{"formula": "ruthenium oxide", "sg": "P42/mnm, tetragonal", "case": "P at a vacancy trap on the O sublattice, P adjacent to 3 O, with Ru of the host shifted off the regular lattice sites", "xc": "DFT-r2SCAN", "remark": "run without spin, though r2SCAN would give the crystal moments; rough, from a coarse k-mesh", "defect relaxation volume [Å³]": 6.1}
{"formula": "cubic yttrium(III) oxide", "case": "silicon–fluorine complex (SiY–FO), lowest formation energy configuration for each q", "xc": "DFT-HSE06", "remark": "not checked against measurements", "relaxation volume (charge state -1, electron reservoir at the VBM) [Å³]": 6.4, "charge-state -1 relaxation volume, Fermi level pinned to the conduction band edge [Å³]": 1.7}